SiBr3Cl adsorbed on Si-terminated Mo3Si(110) by optB88-vdW//rev-vdW-DF2 (remark: the same calculation in rev-vdW-DF2 missed its lab check) => adsorption energy (negative values indicate binding) -0.71 eV, formation energy w.r.t. HCl(g) + SiH4(g) + HBr(g) + H2(g) -3.83 eV
O(2×2)/Ru(0001) surface with hcp-site O at 1/4 ML coverage, O atom (bonded to C, and to Ru of the surface; one of 3 alike) of intact adsorbed tricarbonyl(2,3-dimethylbutadiene)ruthenium, adsorbate coverage of 0.99 per nm² by r2SCAN ΔSCF on r2SCAN+rVV10 geometries (remark: not checked against measurements; at best metastable, as a reacted form is lower) => ΔBE(O 1s) vs. O bonded to C in Ru(dmbd)(CO)3(g) (adsorbate-free surface work function added) -2.85 eV, initial-state part of the O 1s shift (relative to O bonded to C in gaseous Ru(dmbd)(CO)3, after adding the adsorbate-free surface's work function) 0.10 eV, final-state (screening) part of the O 1s shift (relative to O bonded to C in gaseous Ru(dmbd)(CO)3, after adding the adsorbate-free surface's work function) -2.95 eV